Calculated properties

tetragonal PbZr0.5Ti0.5O3(001) thin film (space group P4mm) with chromium (001) top and bottom electrodes shorted together, 16 cation planes thick, ending in (Zr,Ti)O2 below and PbO above, ordered alloy, bcc Cr strained to fit the film, abrupt single-domain model, polarized toward the top interface, at the interface that the polarization points away from by r2SCAN+rVV10 (remark: not checked against measurements) => surface density of contacts between the film's O and the electrode's Cr 12.6 per nm², shortest O(film)–Cr(electrode) distance 1.88 Å, ⟨d⟩ of O(film)–Cr(electrode) contacts 1.88 Å, surface density of contacts between the film's Ti and the electrode's Cr 12.6 per nm², shortest Ti(film)–Cr(electrode) distance 2.97 Å, ⟨d⟩ of Ti(film)–Cr(electrode) contacts 3.01 Å